DFT results

r2SCAN+U gives NpO4U [R-3m] a site moments (U) of 1.70 μB and a site moments (Np) of 2.72 μB.